Simulation summary

| Crystal | Space group | System | observed | Method | Remark | Result |
|---|---|---|---|---|---|---|
| Al4CuNiMo2 | Amm2, #38 | - | - | EAM (force field) | doubtful: it relaxed to a cell whose proportions differ from the given one's by over 8%; without LO-TO splitting | ω_max(Γ) 317 cm-1 |
| AlNiRu2 | Fm-3m, #225 | - | - | WC | - | calculated band gap 0.00 eV |
| 10H-ZnS | - | - | ZnS (phase not stated): band gap 3.6 eV (300 K) | HSE | - | calculated band gap 3.42 eV |
| Rb2Si2Se5 | C2/c, #15 | -2.4% biaxial strain in the (001) plane | - | HSE | - | calculated minimum direct band gap 3.520 eV |
| KYIn2Cl6 | R3 | +1.5% shear strain between [1-100] and [0001] | - | HSE | - | mean NN distance 2.791 Å; shortest bond length from Cl to its first coordination sphere 2.624 Å; distance from chlorine to the furthest atom in its first coordination sphere 2.669 Å |
| Ge4SeTe3 | Cm | +1.8% shear strain between [010] and [001] | - | GGA-PBEsol | doubtful: the gap is so narrow that the bands may be inverted | hole eff. mass (directional harmonic avg.) 0.117 m0 |
| CoFe2Mn | I4/mmm, #139 | - | - | GGA-PBEsol | doubtful | longitudinal wave velocity of the polycrystalline aggregate 6.457 km s⁻¹; transverse sound velocity vt of the polycrystalline aggregate 3.943 km s⁻¹; θD from elastic constants 591.7 K |
| Rb2MgZnF6 | Fm-3m | on the lattice of Rb2MgCdF6 | - | TPSSh | - | calculated band gap 6.58 eV |
| Zr6GeSb2 | P-62m, #189 | P-62m order with 42% unlike pairs | - | rSCAN | doubtful: it includes the strain energy of another functional's geometry | formation energy -0.73 eV per atom |
| Pb5BaO6 | C2/m, #12 | - | - | optB88-vdW | doubtful: it includes the strain energy of another functional's geometry | formation energy -1.48 eV per atom |
| CoRuSi | P4/nmm, #129 | +3% biaxial strain in the (001) plane | - | r²SCAN | - | D(E) averaged from about 0.2 eV below to about 0.2 eV above EF 0.765 states/eV per atom; spin polarisation near the Fermi level 16.15 %; highest spin magnetic moment among all atomic sites 0.882 μ_B |
| W7Ta | P4/mmm, #123 | +1% biaxial strain in the (100) plane | - | PET-MAD-S 1.6 (machine-learned potential) | - | atomic volume 16.4 Å³/atom |